Calculated properties

r2SCAN+rVV10 run on WAs (I41md), (110) surface, 5.9 Å film finished: electron work function = 4.54 eV
PET-OMat-S (machine-learned potential) run on Ba₄V₂Se₅S₃ (P1) finished: K0 = 27 GPa
PBEsol run on La₂Fe₂Al₂C (C2/m) finished: θD^el = 296.1 K
PBEsol run on AgInZrTe₃ (P2₁/m), (010) surface plane, 8.2 Å thick finished: γ_surf = 0.44 J/m²
HSE06 run on V₃W (P4/mmm) finished: average DOS within approximately ±0.4 eV of the Fermi level = 1.066 states/eV per atom
HISS run on In₃Ga₂As₄Sb (Cm), (010) surface plane, 4.2 Å thick finished: ionization potential (IP) = 5.69 eV
r2SCAN run on Ca₃Au₆Si₅Ge (Fmm2) finished: average DOS within approximately ±0.4 eV of the Fermi level = 0.270 states/eV per atom
r2SCAN+D3(BJ)-ATM run on LaAuO (P4/nmm) finished: formation enthalpy = -2.41 eV/atom
r2SCAN+rVV10 run on Ti₃FeRu₅Si₃ (Imm2) (remark: doubtful: the gap is so narrow that the bands may be inverted) finished: CBM effective mass = 0.44 m0
PET-MAD-S 1.6 (machine-learned potential) run on Li₂AgAsSe₄ (I4̄2m) finished: formation enthalpy = -0.59 eV/atom
r2SCAN run on SrMgAu2Ge2 (P-3m1), (11-20) surface, 8.9 Å film finished: γ_surf = 0.86 J/m²
HSE06 run on Hf₂RuSi₂ (C2/m), (010) surface plane, 6.0 Å thick finished: electron work function = 4.27 eV
PBEsol run on BaLaZn₄ (P6/mmm) finished: average DOS within approximately ±0.4 eV of the Fermi level = 0.766 states/eV per atom, Hill-averaged shear modulus GH = 12.92 GPa, VRH-averaged elastic modulus E = 35.07 GPa, elastic modulus C11 = 78.75 GPa, elastic modulus C12 = 40.90 GPa, elastic modulus C13 = 21.40 GPa
r2SCAN run on ZrRuFeSn (F4̄3m), (110) surface plane, 11.1 Å thick (remark: doubtful) finished: γ_surf = 1.69 J/m²
r2SCAN+SOC run on KTl₂Br₃ (Immm) finished: hole effective mass (harmonic mean over directions) = 0.715 m0
PBEsol run on NbSe₅, tellurium-on-selenium substitution (next to 1 Nb and 2 Se) in a sheet, 1/30 substitution finished: average DOS within approximately ±0.4 eV of the Fermi level = 0.308 states/eV per atom
r2SCAN+SOC run on SrCu (R-3m), (11-20) surface, 4.3 Å film finished: electron work function = 2.76 eV
r2SCAN run on Ca4TeSF4 (Cmmm) finished: polycrystalline transverse sound velocity = 2.738 km s⁻¹, θD^el = 347.0 K
PBEsol run on Hf₂NiCu₃Al₂ (P3m1) finished: elastic modulus C33 = 278.3 GPa, elastic modulus C44 = 76.38 GPa, ν_VRH = 0.273, longitudinal acoustic velocity (polycrystalline average) = 5.268 km s⁻¹, polycrystalline transverse sound velocity = 2.946 km s⁻¹, θD^el = 399.5 K
r2SCAN run on AgTeO₃ (P2₁/m), bromine-on-tellurium substitution (6-fold site), 1/8 substitution finished: calculated width of the largest electronic gap close to EF = 1.288 eV, calculated ε(lowest unoccupied) − ε(highest occupied) = 0.294 eV
r2SCAN run on Au₃SbBi₂ (Cmcm), (100) surface plane, 13.6 Å thick finished: electron work function = 4.24 eV
HSE06 run on Be₂Ge₂PSbAs₂ (C2) finished: calculated bandgap = 0.97 eV
rVV10 run on Al₂Se₅ (C2/m), 2D slab, 4-layer finished: hole effective mass (harmonic mean over directions) = 0.625 m0
BEEF-vdW run on Ni₈In (I4/mmm), (110) surface plane, 10.7 Å thick finished: average DOS within approximately ±0.2 eV of the Fermi level = 1.596 states/eV per atom, near-EF spin polarization = -71.86 %, maximum site-projected spin moment = 0.562 μB